Formula  Space group  Theory  Formation energy per atom [eV atom⁻¹]
Pb2(VO)3(SeO3)5  Pnma  r²SCANh  -1.52